Simulation summary

We ran r²SCAN on NaLi3Pt2Bi2 [P-4m2] and found that its calculated band gap is 0.00 eV.

When BaHg2P2 [I41/amd] is calculated with HSE06, the calculated band gap is 1.20 eV.

When Ba3CeAcO6 [P3m1] is calculated with HSE06, the calculated band gap is 1.34 eV.

We ran TASK on Ag2O3 (disilver trioxide) [Fdd2] and found that its calculated band gap is 0.80 eV.

We ran DD-RSH-CAM on α-LiAlSiO4 [R3] and found that its calculated band gap is 9.90 eV.

When MnFeO4 [Imma] is calculated with HSE06, the calculated band gap is 2.93 eV.

When Ca2AuAs [Fm-3m] is calculated with PBE, the calculated band gap is 0.20 eV.

We ran HSEsol on rock-salt SnTe [Fm-3m] and found that its calculated band gap is 0.07 eV. Experiment gives it a band gap of 0.18 eV (NaCl type, 300 K).

When BaRuO4 [I41/a] is calculated with r2SCAN+rVV10, the calculated band gap is 1.01 eV.

When ZnBeS2 [I-42d] is calculated with r²SCAN, the calculated band gap is 3.56 eV.

When Zr2TaC3 [P-3m1] is calculated with PBE, the calculated band gap is 0.00 eV.

We ran HSE06 on LiHCO3 [Cc] and found that its calculated band gap is 7.37 eV.

We ran rev-vdW-DF2 on KCuThSe3 [Cmcm] and found that its calculated band gap is 1.65 eV.

We ran DD-r2SCANH with spin-orbit coupling on BaSO4 (barium sulfate) [P-1] and found that its calculated band gap is 9.93 eV.

When Al2VO4(PO4) [C2] is calculated with HSE06, the calculated band gap is 5.39 eV.

We ran PBE0 on HfZr2Si3O12 [Fddd] and found that its calculated band gap is 7.35 eV.

We ran HSE06 on NaLi2AlF6 [Pc] and found that its calculated band gap is 10.50 eV.

When LaICl2 [Cmcm] is calculated with HSE06, the calculated band gap is 3.64 eV.

We ran HSE06 on CsCaCl3 (cesium calcium chloride) [R-3c] and found that its calculated band gap is 6.87 eV.

We ran r2SCAN+U on CsMnI3 (cesium manganese iodide) [P63/mmc] and found that its calculated band gap is 3.42 eV.

When ZrNb2Ni2B4 [Immm] is calculated with r²SCAN, the calculated band gap is 0.00 eV.

When KMgAs [P4/nmm] is calculated with HSE06, the calculated band gap is 1.94 eV.

We ran HSE06 on calcite-type SrCO3 [R-3c] and found that its calculated band gap is 6.56 eV.

When BiMoI4Br2 [C2] is calculated with HSE06, the calculated band gap is 3.01 eV.

When BaCa2N2 [P-3m1] is calculated with r2SCANh, the calculated band gap is 2.01 eV.

When YRuCuP2 [P4/nmm] (NSP calculation) is calculated with r²SCAN, the calculated band gap is 0.00 eV.

When CsAg2PS4 [I222] is calculated with HSE06, the calculated band gap is 2.46 eV.

We ran r²SCAN on KAlF4 [P4/mbm] and found that its calculated band gap is 8.18 eV.

We ran r2SCAN+U on FeO(OH) (iron(III) oxide-hydroxide) [P212121] and found that its calculated band gap is 2.02 eV.

When Tl4BaTe3 [P4/ncc] is calculated with HSE06, the calculated band gap is 0.84 eV.

When CsCl-type rubidium chloride is calculated with HSE06, the calculated band gap is 6.19 eV. Experiment gives RbCl (rock salt, Fm-3m) a band gap of 8.5 eV (mostly low-temperature values).

We ran HSE06 on Cs2CuPaSe4 [Fddd] and found that its calculated band gap is 2.06 eV.